Calculated properties

Compound & Symmetry & System & Functional & Bulk modulus [GPa] & experiment \\
\hline
Cr$_{3}$Sn & Pm-3n & - & PET-OMAD-S (machine-learned potential) & 213 & - \\
ordered Si$_{0.5}$Ge$_{0.5}$ & P3m1 & - & PBEsol & 81 & - \\
PtCuAl2 & P4/mmm & - & PET-OMat-S (machine-learned potential) & 151 & - \\
bcc Rb & - & - & PBEsol & 3 & bulk modulus 2.5 GPa (bcc) \\
Ti2NbB6 & R-3m & - & PET-OMAD-S (machine-learned potential) & 231 & - \\
Ni3Hf2S2 & R-3m & - & PBEsol & 157 & - \\
w-BN & P6$_{3}$mc & - & PBEsol & 387 & bulk modulus 400 GPa (wurtzite, 300 K) \\
TiAl$_{3}$ & P4/mmm & - & PBEsol & 96 & TiAl3 (tI8, I4/mmm): bulk modulus 105.6 GPa (polycrystal, average of single-crystal constants) \\
SiC & P-6m2 & - & PET-OMAD-S (machine-learned potential) & 192 & SiC (β (3C), F-43m): bulk modulus 225 GPa (298 K, from elastic constants) \\
InAl$_{2}$As$_{2}$Sb & I-4m2 & - & PBEsol & 60 & - \\
ordered Ti$_{0.5}$Zr$_{0.5}$C & I4$_{1}$/amd & - & PBEsol & 245 & - \\
AlBN$_{2}$ & R3m & -2% biaxial strain in the (11-20) plane & PBEsol & 278 & - \\
GaAl$_{2}$N$_{3}$ & I4/mmm & -0.75% biaxial strain in the (100) plane & PBEsol & 267 & - \\
rock-salt ScAs & Fm-3m & at 10 GPa & PBEsol & 131 & - \\
beta-CsCl & - & - & PBEsol & 15 & CsCl (CsCl structure, Pm-3m): bulk modulus 18 GPa (298 K, adiabatic) \\
ordered GeS$_{0.5}$Te$_{0.5}$ & R3m & - & rev-vdW-DF2 & 40 & - \\
MgCd & Pmma & - & PBEsol & 51 & - \\
HfWCN & P3m1 & - & PET-OMAD-S (machine-learned potential) & 286 & - \\
Li & Fm-3m & - & PBEsol & 14 & Li (Im-3m): bulk modulus 11.6 GPa (300 K) \\
Ta$_{3}$HfC$_{4}$ & Pm-3m & - & PBEsol & 322 & - \\
β′-MgAg & - & - & LAK & 60 & bulk modulus 67.6 GPa (beta', single crystal, 150 K, from single-crystal elastic constants) \\
AuCuAl2 & P2/m & - & PET-OMAD-S (machine-learned potential) & 120 & - \\
MgGeP$_{2}$ & I-42d & - & PBEsol & 69 & - \\
CdTe & - & at 1.5 GPa & PBEsol & 48 & CdTe (cubic, F-43m) at ambient pressure: bulk modulus 42.4 GPa (298 K) \\